DFT results

With r2SCAN+U, we obtain for the (010) surface of MoF3 (space group Cmcm) a surface energy γ of 0.79 J/m^2. With DFT-r2SCAN, we obtain for the (0001) surface of NaLiAlGe (space group P-3m1) a surface energy γ of 0.13 J/m^2. With DFT-r2SCAN, we obtain for the (111) surface of Ba2Ge (space group Fm-3m) a surface energy γ of 0.34 J/m^2. Calculations on a (213)-oriented surface of Mn2GaGe (manganese gallium germanide) (space group No. 139) with DFT-r2SCAN yield a surface energy γ of 0.96 J/m^2. Calculations on a (0001)-oriented surface of HgI2 (mercury iodide) (space group No. 164) with r2SCAN+rVV10 (remark: perhaps lowered by a distortion) yield a surface energy γ of 0.11 J/m^2. With r2SCAN+rVV10, we obtain for a (01-12)-oriented surface of CsZr3F13 (cesium zirconium fluoride) (space group No. 166) a surface energy γ of 0.34 J/m^2. Calculations on a (01-18)-oriented surface of Co-Cu compound Co3Cu5 (space group No. 166) with DFT-PBEsol yield a surface energy γ of 1.97 J/m^2. With DFT-r2SCAN, we obtain for the (010) surface of ZrRh4Ir (space group Cmmm) a surface energy γ of 2.27 J/m^2. Calculations on a (120)-oriented surface of ZnZrN2 (zinc zirconium nitride) (space group No. 33) with DFT-r2SCAN yield a surface energy γ of 1.65 J/m^2. With r2SCAN+rVV10, we obtain for Sc2Ti3Sb2S12(001) (space group No. 12) a surface energy γ of 0.18 J/m^2. Calculations on a (0001)-oriented surface of NbV2C2 (niobium vanadium carbide) (space group No. 166) with DFT-r2SCAN yield a surface energy γ of 2.28 J/m^2. Calculations on ordered AlAs0.5P0.5(113) (space group No. 115) with DFT-r2SCAN yield a surface energy γ of 1.18 J/m^2. With DFT-PBEsol, we obtain for a (21-31)-oriented surface of Mg5Nb3O12 (magnesium niobium oxide) (space group No. 161) a surface energy γ of 1.37 J/m^2. With DFT-r2SCAN, we obtain for PdGeO4(010) (space group No. 14) a surface energy γ of 1.49 J/m^2. Calculations on a (131)-oriented surface of Ti3BeO (titanium beryllium oxide) (space group No. 63) with DFT-r2SCAN yield a surface energy γ of 2.24 J/m^2. Calculations on a (01-12)-oriented surface of CsRb2I2 (cesium rubidium iodide) (space group No. 164) with r2SCAN+rVV10 yield a surface energy γ of 0.12 J/m^2. Calculations on a (001)-oriented surface of Cr3Ir4MoO20 (chromium iridium molybdenum oxide) (space group No. 1) with DFT-r2SCAN yield a surface energy γ of 0.93 J/m^2. Calculations on a (010)-oriented surface of Li2Pd2H (lithium palladium hydride) (space group No. 64) with DFT-PBEsol yield a surface energy γ of 1.04 J/m^2. Calculations on a (401)-oriented surface of LaYO3 (lanthanum yttrium oxide) (space group No. 8) with DFT-r2SCAN yield a surface energy γ of 0.98 J/m^2. Calculations on CsNa2SbSe4(100) (space group No. 121) with r2SCAN+rVV10 yield a surface energy γ of 0.33 J/m^2. Calculations on a (10-10)-oriented surface of Mn2AlC (manganese aluminum carbide) (space group No. 194) with DFT-r2SCAN yield a surface energy γ of 1.71 J/m^2. With DFT-r2SCAN, we obtain for a (100)-oriented surface of Fe3Ir5B2 (iron iridium boride) (space group No. 127) a surface energy γ of 2.24 J/m^2. Calculations on B4C(10-1) (space group No. 8) with DFT-r2SCAN (remark: may be polar) yield a surface energy γ of 3.49 J/m^2. With r2SCAN+rVV10, we obtain for the (010) surface of clinoenstatite (MgSiO3) (space group P21/c) a surface energy γ of 1.38 J/m^2. Calculations on a (100)-oriented surface of Ti3Fe3N (titanium iron nitride) (space group No. 227) with DFT-r2SCAN yield a surface energy γ of 2.88 J/m^2. With DFT-r2SCAN, we obtain for a (110)-oriented surface of Zr-Fe-Co-Al compound ZrFeCo4Al2 (space group No. 141) a surface energy γ of 2.31 J/m^2. With DFT-r2SCAN, we obtain for the (101) surface of YAgOTe (space group P4/nmm) a surface energy γ of 0.74 J/m^2. Calculations on a (21-31)-oriented surface of FeCoSi (iron cobalt silicide) (space group No. 189) with DFT-r2SCAN yield a surface energy γ of 2.25 J/m^2. Calculations on Cs2Se2O7(111) (space group No. 15) with DFT-r2SCAN yield a surface energy γ of 0.16 J/m^2. With DFT-r2SCAN, we obtain for a (212)-oriented surface of Mn-Fe compound Mn3Fe (space group No. 123) a surface energy γ of 2.08 J/m^2. With DFT-r2SCAN, we obtain for a (100)-oriented surface of Mn11CoGe4 (manganese cobalt germanide) (space group No. 25) a surface energy γ of 1.26 J/m^2. With DFT-r2SCAN, we obtain for a (10-11)-oriented surface of TaReB4 (tantalum rhenium boride) (space group No. 187) a surface energy γ of 3.24 J/m^2.